Simulation summary

Within rev-vdW-DF2, Nb-doped Ru(10-11) (one substitutional dopant, site 0.3 Å below the surface) is found to have a Nb height above the topmost atoms of the clean surface of -0.13 Å, a shift of Nb from its lattice site of 0.19 Å, a minimum Nb–Ru interatomic distance of 2.62 Å, an AIM atomic charge q_Nb of 1.06 e and a maximum host-atom displacement of 0.05 Å.